r²SCAN gives cubic Ti<sub>3</sub>InH [Pm-3m] an interband ε<sub>2</sub> at 0.5 eV of 73, an interband ε<sub>2</sub> at 0.75 eV of 45, an interband ε<sub>2</sub> at 1 eV of 38, an interband ε<sub>2</sub> at 1.25 eV of 32, an interband ε<sub>2</sub> at 1.5 eV of 29 and an interband ε<sub>2</sub> at 2 eV of 21.
r²SCAN predicts that tetragonal Mg<sub>6</sub>ZnSn [P4/mmm] has a bare plasma frequency ω<sub>pl</sub> of 6.80 eV, a Fermi-surface rms average of v<sub>F</sub> of 10.2 ×10⁵ m/s, a product of resistivity and mean free path of 11.4 ×10⁻¹⁶ Ω m², a minimum plasma frequency of 6.73 eV, a max. plasma freq. of 6.83 eV and a best-axis ρλ of 11.3 ×10⁻¹⁶ Ω m².
r²SCAN gives HfNb5 [Cmmm] a real part ε<sub>1</sub> of the complex permittivity for 633 nm light of -5.1 and an imaginary relative permittivity (2nk) at 633 nm of 14.
r2SCAN+rVV10 predicts that orthorhombic TbDyAg<sub>2</sub>Te<sub>4</sub> [Cmm2] (remark: 4f levels left out) has a computed energy band gap of 1.05 eV.
r2SCAN+U gives monoclinic bismuth manganite [C2/c] a hole effective density of states (Nv) at 300 K of 3.6e+19 cm^-3, a ΔE to next VB (same spin) of 0.50 eV and an absolute energy difference between the majority- and minority-spin VBMs of 1.39 eV.
r²SCAN predicts that double perovskite Ba<sub>2</sub>LaIrO<sub>6</sub> [R-3] has a Ba 5p PDOS per atom integrated over occupied states of 5.9, an occupied Ba 5p band center relative to the Fermi level of -12.55 eV, a La 5d PDOS per atom integrated over occupied states of 1.3, an occupied La 5d band center relative to the Fermi level of -3.77 eV, a La 4f PDOS per atom integrated over occupied states of 0.3 and an occupied La 4f band center relative to the Fermi level of -2.94 eV.
r²SCAN gives rhombohedral Li<sub>5</sub>HF<sub>4</sub> [R-3m] a V/N of 8.0 Å³ per atom.
r2SCAN+rVV10 gives Cs2Li2PaTe4 [C2/m] a dE_g/dP of -28.3 meV/GPa, a computed dE_g/d ln V of 0.70 eV, a computed derivative of the smallest direct gap with respect to ln V of 0.69 eV, a logarithmic derivative of the magnetic moment with respect to volume of 0.16 and a bulk modulus of elasticity of 24.7 GPa.
r²SCAN predicts that delafossite silver gallium oxide [R-3m] has a mean Bader atomic volume of silver of 17.8 Å3, a mean Bader atomic volume of gallium of 7.0 Å3 and a mean Bader atomic volume of oxygen of 11.5 Å3.
r²SCAN predicts that triclinic La<sub>6</sub>CrSn<sub>2</sub>S<sub>14</sub> [P1] has a C<sub>44</sub> of 32.3 GPa, a C<sub>55</sub> of 35.5 GPa, a C<sub>66</sub> of 34.1 GPa, a C<sub>14</sub> of 0.2 GPa, a C<sub>15</sub> of 0.5 GPa and a C<sub>16</sub> of -1.6 GPa.
r²SCAN predicts that tetragonal CaCu<sub>2</sub>Ge<sub>2</sub> [P4/nmm] has an interband ε<sub>2</sub> at 0.5 eV of 52, an interband ε<sub>2</sub> at 0.75 eV of 33, an interband ε<sub>2</sub> at 1 eV of 19, an interband ε<sub>2</sub> at 1.25 eV of 26, an interband ε<sub>2</sub> at 1.5 eV of 17 and an interband ε<sub>2</sub> at 2 eV of 7.0.
r²SCAN predicts that tetragonal Y<sub>5</sub>GeP<sub>4</sub> [I4/m] has a C<sub>11</sub> of 173 GPa, a C<sub>12</sub> of 46.7 GPa, a C<sub>13</sub> of 32.7 GPa, a C<sub>33</sub> of 193 GPa, a C<sub>44</sub> of 36.2 GPa and a C<sub>66</sub> of 52.7 GPa.
r²SCAN gives orthorhombic ScMg<sub>2</sub>Ir [Cmcm] an average Bader charge of Sc of 1.46 e, an average Bader charge of Mg of 1.40 e and an average Bader charge of Ir of -4.26 e.
r2SCAN+U gives orthorhombic NdNiO<sub>3</sub> a Ni local moment (4f moments not included) of 1.18 μ_B.
r2SCAN+U+rVV10 shifted to the HSE06 gap predicts that monoclinic CsLiFe<sub>2</sub>Br<sub>8</sub> [C2/m] has a static refractive index n(0) of 1.87, a clamped-ion dielectric permittivity ε(∞) of 3.51, a refractive index n (λ = 589 nm) of 1.99, a static electronic birefringence of 0.019, a birefringence at 589 nm of 0.034 and an Abbe number V<sub>d</sub> of 7.8.
r²SCAN gives cubic Ba<sub>4</sub>LaTa<sub>3</sub>O<sub>12</sub> [Im-3m] a real part ε<sub>1</sub> of the complex permittivity for 633 nm light of 1.0 and an imaginary relative permittivity (2nk) at 633 nm of 0.62.
r²SCAN gives tetragonal Sr<sub>2</sub>Mg<sub>4</sub>Sn<sub>3</sub>Ge [P-4m2] a main component V<sub>zz</sub> of the EFG tensor at Sr of 1.65 ×10²¹ V/m², a Sr quadrupolar asymmetry parameter η<sub>Q</sub> of 0.22, a modulus of the strontium nuclear quadrupole coupling e²Qq/h of 12.2 MHz, a highest Sr NQR frequency of 2.02 MHz, a main component V<sub>zz</sub> of the EFG tensor at Ge of -14.9 ×10²¹ V/m² and a Ge quadrupolar asymmetry parameter η<sub>Q</sub> of 0.00.
HSE06 gives monoclinic Mg<sub>2</sub>TeSe [Cm] a computed energy band gap of 3.01 eV.
r²SCAN gives Ca6Ni2Cu [Immm] a volume-normalized absorption cross section of a small nanosphere in water (400–700 nm) of 34 μm²/μm³ and a volume-normalized absorption cross section of a small nanosphere in water (700–1350 nm) of 6.6 μm²/μm³.
r²SCAN predicts that tetragonal Hf<sub>2</sub>NbNi [P4/mmm] has a mean Bader atomic volume of hafnium of 16.0 Å3, a mean Bader atomic volume of niobium of 21.7 Å3 and a mean Bader atomic volume of nickel of 18.0 Å3.
r²SCAN gives orthorhombic Mg<sub>6</sub>Ir<sub>11</sub>B<sub>6</sub> [Pmmm] a bare conduction-electron plasma energy E<sub>p</sub> of 3.46 eV, a smallest principal Drude plasma energy ħω_p of 2.53 eV, a lowest plasmon excitation energy of 23.40 eV, a percentage of solar radiation absorbed by an opaque slab of 50 %, a visible light transmittance of a 10 nm film of 28 % and a hyperbolic spectral bandwidth Δ(ħω) of 0.00 eV.
r²SCAN gives orthorhombic La<sub>2</sub>NiCuGe<sub>4</sub> [Amm2] a G-modulus of 54.2 GPa, a Young's modulus of 137 GPa, a transverse contraction ratio of 0.26, a mass density of 7.28 g/cm³, a bulk modulus of elasticity of 94.3 GPa and a universal anisotropic index of 0.20.
r²SCAN predicts that monoclinic La<sub>3</sub>Co<sub>4</sub>Ni<sub>2</sub> [C2/m] has a net magnetization of 0.00 μB per atom.
r²SCAN gives orthorhombic CaGa [Pnma] a reflectivity (450 nm) of 43 %, a reflectivity (550 nm) of 47 %, a reflectivity (633 nm) of 55 % and a reflectivity (650 nm) of 56 %.
r²SCAN gives ZrRe2 [P63/mmc] an interband ε<sub>2</sub> at 0.5 eV of 72, an interband ε<sub>2</sub> at 0.75 eV of 50, an interband ε<sub>2</sub> at 1 eV of 38, an interband ε<sub>2</sub> at 1.25 eV of 37, an interband ε<sub>2</sub> at 1.5 eV of 40 and an interband ε<sub>2</sub> at 2 eV of 35.
r2SCAN+rVV10 shifted to the HSE06 gap gives orthorhombic CsAg<sub>2</sub>Cl<sub>3</sub> [Immm] a refractive index n<sub>a</sub> at 589 nm of 1.85, an index of refraction along b at a wavelength of 589 nm of 1.89 and a refractive index for 589 nm light polarised parallel to the c-axis of 1.89.
r²SCAN gives Ag5Cu3F12 [P-62m] a μ_0M_s of 0.18 T and a spin polarisation at the Fermi level of -100 %.
r²SCAN predicts that PdPt14Ge [Cmmm] has an interband ε<sub>2</sub> at 0.5 eV of 128, an interband ε<sub>2</sub> at 0.75 eV of 70, an interband ε<sub>2</sub> at 1 eV of 42, an interband ε<sub>2</sub> at 1.25 eV of 30, an interband ε<sub>2</sub> at 1.5 eV of 25 and an interband ε<sub>2</sub> at 2 eV of 18.
r²SCAN predicts that trigonal Y<sub>2</sub>VGa<sub>6</sub> [P-3m1] has a mean Bader atomic volume of yttrium of 16.1 Å3, a mean Bader atomic volume of vanadium of 14.0 Å3 and a mean Bader atomic volume of gallium of 20.2 Å3.
r2SCAN+rVV10 gives triclinic C<sub>26</sub>H<sub>38</sub>N<sub>4</sub>NiO<sub>4</sub> [P-1] a hole effective density of states (Nv) at 300 K of 2.4e+20 cm^-3, a ΔE to next VB (same spin) of 0.31 eV and an absolute energy difference between the majority- and minority-spin VBMs of 0.17 eV.
r²SCAN predicts that Hf3TiIn4 [Pmna] has a D(E<sub>F</sub>) of 0.70 per eV per atom.
r²SCAN predicts that Fe2Co2Ni [I4/mmm] has a V/N of 11.4 Å³ per atom.